ordered Ga₁.₅In₀.₅S₃ (R3) / GGA-PBEsol / formation energy: -0.57 eV/atom
Zn3Pb2SiP6 (C2) / r²SCAN / formation energy: -0.18 eV/atom
BaZnOSe (P3m1) / HSE / formation energy: -1.88 eV/atom
BaLuPd₂Ga₂ (P3̄m1) / r²SCAN / formation energy: -0.80 eV/atom
CsBaCO₃F (P6̄m2) / GGA-PBEsol / formation energy: -2.47 eV/atom
BiSbSeTe₂ (P2/m) / PET-OMAD-S+D3(BJ) (machine-learned potential) / formation energy: -0.24 eV/atom
YMoSi (P4/nmm) / r²SCAN / formation energy: -0.58 eV/atom
BaMnN₃ (Cmcm) / GGA-PBEsol / formation energy: -0.72 eV/atom
CaPtN (P4₂/mmc) / optB88-vdW / formation energy: -0.90 eV/atom
TaCu2 (I4/mmm) / rSCAN (remark: doubtful: it includes the strain energy of another functional's geometry) / formation energy: 0.11 eV/atom
ordered MgTe₀.₅S₀.₅ (Pm) / PBEsol+D3 (remark: doubtful: it includes the strain energy of another functional's geometry) / formation energy: -1.12 eV/atom
ScNiSn (F4̄3m) / HSE (remark: doubtful: it includes the strain energy of another functional's geometry) / formation energy: -0.69 eV/atom
Ti₄NbMo₃C₄ (R3m) / r²SCAN / formation energy: -0.50 eV/atom
Ga₃ScO₆ (R3̄) / GGA-PBEsol / formation energy: -2.22 eV/atom
As₃S₃O₂ (I4/mmm) / rVV10 / formation energy: -0.46 eV/atom
NbMo₂In₉ (Fmmm) / PET-OMat-S (machine-learned potential) / formation energy: 0.23 eV/atom
SrIrCoSi₂ (I4̄m2) / GGA-PBEsol / formation energy: -0.73 eV/atom
SrMg2CuGa (I4mm) / HSE (remark: doubtful: it includes the strain energy of another functional's geometry) / formation energy: -0.20 eV/atom
K₄PdPtH₄ (Cmmm) / optB88-vdW / formation energy: -0.36 eV/atom
Al₅AgSe₈ (F4̄3m) / SCAN+rVV10 / formation energy: -0.85 eV/atom
V₃InC₂ (P6₃/mmc) / GGA-PBEsol / formation energy: -0.50 eV/atom
NaCaCdInBr₆ (R3) / DFT-LDA (remark: doubtful: it includes the strain energy of another functional's geometry) / formation energy: -1.50 eV/atom
Zr₃Ru₆SnGe₂ (Immm) / PET-OMat-S (machine-learned potential) / formation energy: -0.58 eV/atom
ordered Ga₀.₂Al₀.₈N (I4/m) / SevenNet-l3i5 (machine-learned potential) / formation energy: -1.01 eV/atom